At the LDA level, the (100) ordered Sc0.4In0.2Al0.4N surface in C2/m, no. 12 (13.2 Å thin film) shows a theoretical smallest direct gap of 0.645 eV.
According to SevenNet-l3i5 (machine-learned potential), a neutral Rh-on-Pt antisite in PtRhO4 in Cmmm, no. 65 (24-atom supercell, elemental reference states) has a formation energy of -1.09 eV.
According to LDA, Fe2AsCl in P4mm, no. 99 has a net magnetic moment of 1.15 μB per atom.
According to LAK, a W dopant on a Ti site (site 3 of 3) in Ti5HfN6 in P2/m, no. 10 (20% W doping) has a density of states within about 0.4 eV of the Fermi level of 0.382 states/eV per atom.
According to PET-MAD-S 1.6 (machine-learned potential), Cd2PI in R3m, no. 160 has a bulk modulus of 27 GPa.
At the WC level, the (11-20) surface of HfZrN2 in P-6m2 (6.3 Å film) shows a density of states within about 0.2 eV of the Fermi level of 0.569 states/eV per atom.
At the PET-OMAD-S (machine-learned potential) level, BaSr3 in Fm-3m shows a volume of 52.9 Å³ per atom.
According to PBEsol, a neutral H interstitial defect in half-Heusler CoZrSb (calculated in a cell of 24 atoms) has a largest shift of a host atom of 0.101 Å.
At the PBE level, a neutral Br-on-Na antisite in BiNaF2Br2 in P4mm, no. 99 (+2% biaxial strain in the (001) plane, 24-atom supercell) shows a mean outward shift of the defect site's first shell of neighbours of 0.177 Å and a largest shift of a host atom of 0.331 Å.
According to PET-OMAD-S (machine-learned potential), a neutral Cu interstitial defect in zinc-blende BiGa in F-43m, no. 216 (gallium-rich, 32 atoms/cell) has a formation energy of 0.86 eV.
At the PBE+D3 level, ordered Ga0.2Al0.8As in I-4, no. 82 (remark: doubtful: it includes the strain energy of another functional's geometry) shows a formation energy of -0.46 eV per atom.
At the PBEsol level, the (010) NbTa5C3N3 surface in Amm2, no. 38 (13.6 Å thin film) shows a surface energy of 3.60 J/m².
At the PBEsol level, RuHfCaSrO6 in I-4, no. 82 shows a volume of 12.3 Å³ per atom.
According to PBEsol, the (100) Cu2ThSi2 surface in I4/mmm, no. 139 (8.2 Å thin film) has a density of states within about 0.2 eV of the Fermi level of 0.488 states/eV per atom.
According to LDA (VWN), PtHfS4 in P2/m, no. 10 has a theoretical band gap of 0.55 eV.
At the PET-OMAD-S (machine-learned potential) level, NbTa2C3 in Immm, no. 71 shows a bulk modulus of 297 GPa.